H-terminated Si(100)-(2×1) (one H per dimer atom), etch step (*Si)2(*SiH)Si• + COF2(g) → (*Si)2(*SiH)SiF + COF(g) (the dangling bond taking F from COF2), supercell cross-section 1.18 nm² / HSE06-D3(BJ)//r²SCAN+rVV10 with a CCSD(T) cluster correction (remark: not checked against measurements) / adsorption energy before reaction (negative if bound): -0.20 eV / reaction energy (from the separated reactants to the separated products): -0.59 eV / reaction energy (from the separated reactants to the adsorbed products, before desorption): -0.79 eV / desorption energy of the gaseous product: 0.20 eV
AlN:Mg,Hf (16.7 and 16.7 cat%, respectively), layered hexagonal structure with the layers fixed flat, epitaxially strained to the (0001) plane of the wurtzite phase at -1% biaxial strain, single Al₃₂Mg₈Hf₈N₄₈ SQS / r²SCAN+rVV10 / effective coordination number of N: 3.4 / mean bond length of N: 1.869 Å
Al2O3 on Al0.25Ga0.75N(0001), Al atom (bonded to 3 N at 1.80 to 1.82 Å; 2.4 Å from the defect's centre; 3.3 Å into the Al0.25Ga0.75N from the interface at the Ga face (0001) of Al0.25Ga0.75N) at an N vacancy (charge +3; 4.0 Å into the Al0.25Ga0.75N from the interface at the Ga face (0001) of Al0.25Ga0.75N) in a stack / r²SCAN ΔSCF on HSE06 geometries (remark: atoms' shifts narrowly missed their lab check; one small model of the interface; the glass has partly ordered; the frozen core made Al's shifts 12% off in test molecules) / core-level Al 2p binding-energy shift (relative to the mean line inside the Al0.25Ga0.75N without the defect): 1.83 eV
Hf(NEtMe)4 adsorbed on hydroxylated rutile SnO2(110), with 4.7 terminal OH and 4.7 bridging OH per nm², coverage 0.58 per nm², reacted: HfC12H33N4 (with H from the surface, on O) / r²SCAN+rVV10 (remark: not checked against measurements; depends on the slab's thickness; other products may be lower) / reactive adsorption energy from the gas (negative if exothermic): -2.27 eV
ditungsten carbide (W₂C) in P3̄1m, vacancy-mediated migration of Re, replacing tungsten, with a tungsten-site vacancy as its partner / PBEsol on r²SCAN geometries (remark: not checked against measurements) / solute-vacancy binding energy (positive if they attract): 0.24 eV
alpha-alumina in R3̄c, Zr-F pair (ZrAl–FO), lowest formation energy configuration for each q / HSE06 (remark: the supercell may bias an open shell's anisotropy; not checked against measurements) / change in formation energy at a hydrostatic volume change of -1.5% (charge +1, Fermi level at the valence band top): 326 meV / change in formation energy at a hydrostatic volume change of +1.5% (charge +1, Fermi level at the valence band top): -319 meV / change in formation energy at -2% biaxial strain in the (001) plane (charge +1, Fermi level at the valence band top): 708 meV / change in formation energy at +2% biaxial strain in the (001) plane (charge +1, Fermi level at the valence band top): -535 meV / change in formation energy at -1% strain under uniaxial stress along [100] in the most favourable orientation (charge +1, Fermi level at the valence band top): 98 meV / change in formation energy at +1% strain under uniaxial stress along [100] in the most favourable orientation (charge +1, Fermi level at the valence band top): -121 meV
a-Ga-Zn-O (cation ratio Ga:Zn = 5:1), Ga atom (bonded to 4 O; 3.57 Å from the defect) at an O vacancy holding one H (charge +1; as H on metal; the missing O was bonded to 3 Ga and 1 Zn; nearest metals Ga at 1.7 Å, Ga at 2.1 Å, Ga at 2.3 Å, Zn at 2.8 Å and Ga at 3.5 Å) / LAK on r²SCAN geometries (remark: such values missed their lab check; a learned potential made the glass) / quadrupole coupling C_Q of ⁷¹Ga: -14.0 MHz
amorphous In-Ga-Zn oxide (In:Ga:Zn = 1:2:1), Zn atom (bonded to 5 O; 3.34 Å from the defect) at an O vacancy holding two H (charge 0; as two H on metals; the missing O was bonded to 2 Ga and 1 Zn; nearest metals Ga at 1.7 Å, Zn at 2.6 Å, Ga at 2.6 Å, Ga at 3.1 Å and Ga at 3.1 Å) / r2SCAN (remark: not checked against measurements; a learned potential made the glass; includes a lasting rearrangement of the glass; with the core hole its sign may differ) / initial-state Zn 1s binding-energy shift (relative to its element's mean in the defect-free film): -0.56 eV / initial-state Zn 1s binding-energy shift (relative to the same atom without the defect): -0.44 eV
baddeleyite-type hafnium oxide, Ir dopant on a Hf site (IrHf), charge -2, spin 1/2, about C1 symmetry, nucleus: Hf with 7 O at 2.04 to 2.21 Å, 3.56 Å from the atom with the most spin / DD-PBE0 on HSE06 geometries (remark: hardly checked against measurements for such a metal; this charge is never the stable one; the isotropic part lacks core polarization) / isotropic ¹⁷⁷Hf hyperfine coupling a: 5.18 MHz / axial ¹⁷⁷Hf hyperfine coupling b (A∥ = a + 2b): 0.45 MHz
hydroxylated α-cristobalite SiO₂(101) (single silanols, 4.9 OH/nm²), band of the torsion of OH bonded to Si (one mode per cell) at the reacting site after the step O-HfI3* + H → O-HfI2* + HI (earlier: HfI4 binds at O-H and loses I as HI), supercell cross-section 1.6 nm² / PBEsol (remark: such values missed their lab check in r2SCAN+rVV10; the product may have lower forms) / harmonic wavenumber: 461 cm-1
Si dangling bond backed by two O and one Ge near the interface of SiO₂ on the (001) face of Ge, 1.1 Å into the amorphous SiO2 from interface 2, total charge 0, reaction: Si• + NH3 → Si-NH2 + H / r2SCAN (remark: one path at one site in one model; the bonds that change differ from those named; the released atom ends up bonded, not free; the products have a lower arrangement; not checked against measurements) / energy of the final state relative to the neutral dangling bond alone and NH3 in the gas: -0.24 eV
reactant complex of the gas-phase oxidative addition Ru(dmbd)(CO)2 + H2S → RuH(dmbd)(SH)(CO)2, singlet; dmbd: 2,3-dimethylbutadiene / PW6B95-D3(BJ)//ωB97X-D3(BJ) (remark: not checked against measurements) / enthalpy at 298 K relative to the separated reactants: -84.5 kJ/mol